DFT results

* trigonal ZrSnPt2S8 (P-3m1), neutral S monovacancy (VS) (site 4 of 4), 36-atom cell, from the pure elements: r2SCAN+rVV10 (remark: doubtful: it includes the strain energy of another functional's geometry) defect formation energy 2.3 eV
* tetragonal Hf5Co4Pd (P4/mmm), neutral Hf monovacancy (VHf) (site 3 of 3), 40-atom cell, from the pure elements: r2SCAN+rVV10 (remark: doubtful: it includes the strain energy of another functional's geometry) defect formation energy 2.8 eV
* cubic LaPt4Zn (F-43m), neutral La monovacancy (VLa), 24-atom cell, from the pure elements: r2SCAN+SOC (remark: doubtful: it includes the strain energy of another functional's geometry) defect formation energy 3.4 eV
* Nb3V2C2N3 (P3m1), neutral N vacancy (next to 6 Nb), 40-atom cell, from the pure elements: hybrid DFT (HSE06) (remark: doubtful: it includes the strain energy of another functional's geometry) defect formation energy 3.3 eV